Simulation summary

At the r2SCAN+D3(BJ) level, MgIrF6 [R-3] shows a calculated bandgap of 0.48 eV.

At the hybrid DFT (HSE06) level, Cs2PbF2I4 [I4/mmm] (remark: doubtful: two programs disagree under PBEsol) shows a calculated bandgap of 1.30 eV.

According to DFT (PBEsol), Ta7Pt6 intermetallic [R-3m] (-1.5% uniaxial strain along [11-20]) has a calculated bandgap of 0.00 eV.

According to DFT (PBEsol), ordered Cs0.5Rb0.5MgSb0.75As0.25 [I4mm] has a calculated bandgap of 1.04 eV.

At the B3PW91 level, ordered Cs1.5Rb0.5S [P-4m2] shows a calculated bandgap of 3.24 eV.

At the SG4 level, Ca3SnF2 [Cmcm] (at 1 GPa) shows a calculated bandgap of 1.00 eV.

At the HISS level, Mn2Au4Pd3 [C2/m] (on the lattice of Mn2Au4Cu3) shows a calculated bandgap of 0.00 eV.

At the HSE06+D3 level, GeClF3 [Cmc2_1] (at 3 GPa) shows a calculated bandgap of 6.24 eV.

At the B3LYP level, C12H6S6 [C2/c] (on the lattice of C12H6Se6) shows a calculated bandgap of 2.25 eV.

At the GAM level, Au2CO3 [P2_1/m] shows a calculated bandgap of 0.41 eV.

At the hybrid DFT (HSE06) level, the chromium tin oxide CrSn2O6 [P4_2/mnm] (-0.8% uniaxial strain along [110]) shows a calculated bandgap of 2.16 eV.

According to rev-vdW-DF2, the sodium gallium selenide NaGaSe2 [Ibam] (on the lattice of AgGaSe2) has a calculated bandgap of 1.52 eV.